{"formula": "Cs2MoOCl5", "sg": "I4mm", "case": "(100) surface, 14.3 Å film", "xc": "hybrid DFT (HSE06)", "largest single-site spin moment (m_max) [μ_B]": 0.484}
{"formula": "tetragonal gadolinium niobate", "case": "(001) facet, 11.0 Å slab", "xc": "DFT (r2SCAN)", "largest single-site spin moment (m_max) [μ_B]": 6.752}
{"formula": "Tb3Tl2RbS6", "sg": "C2/m, monoclinic", "xc": "HISS", "largest single-site spin moment (m_max) [μ_B]": 5.985}
{"formula": "Ba2La2NiTe2O12", "sg": "R-3", "xc": "r2SCAN+rVV10", "largest single-site spin moment (m_max) [μ_B]": 1.691}
{"formula": "Fe6Ga2Al", "sg": "C2/m", "case": "(100) surface, 7.9 Å film", "xc": "hybrid DFT (HSE06)", "largest single-site spin moment (m_max) [μ_B]": 3.278}
{"formula": "FeLa2LiO6", "sg": "R-3, rhombohedral", "xc": "DFT (r2SCAN)", "remark": "not the ground state", "largest single-site spin moment (m_max) [μ_B]": 2.456}
{"formula": "CrAg2O2", "sg": "P-3m1, trigonal", "case": "(10-10) facet, 5.0 Å slab", "xc": "HSE12s", "largest single-site spin moment (m_max) [μ_B]": 2.537}
{"formula": "RuKFr2F6", "sg": "Fm-3m, cubic", "xc": "HISS", "largest single-site spin moment (m_max) [μ_B]": 0.753}
{"formula": "GdRbTe4", "sg": "P4/nbm, tetragonal", "case": "(100) facet, 13.5 Å slab", "xc": "DFT (PBEsol)", "largest single-site spin moment (m_max) [μ_B]": 6.986}
{"formula": "CaPS3", "sg": "P21/c, monoclinic", "case": "Sb dopant on a S site (Sb_S) (site 2 of 3), 1 out of 24", "xc": "DFT (PBEsol)", "remark": "doubtful: differences from other cells or methods may come from unequal k-meshes, smearings or other settings", "largest single-site spin moment (m_max) [μ_B]": 0.233}
{"formula": "tetragonal ADA (H6AsNO4)", "case": "W dopant on an As site (W_As), 1 out of 4", "xc": "AM05", "remark": "doubtful: the cell's symmetry or starting geometry may have kept it from a lower structure", "largest single-site spin moment (m_max) [μ_B]": 0.000}
{"formula": "strontium hexafluorotitanate (SrTiF6)", "case": "thin (110)-oriented layer, approximately 9 Å thick, indexed in the ordered unit cell, with H on the outermost F sites", "xc": "DFT (r2SCAN)", "largest single-site spin moment (m_max) [μ_B]": 0.059}